Simulation summary

compound; space group; functional; volume [Å³/atom]
Dy2PdGeO6; P-4m2, tetragonal; r²SCAN; 12.5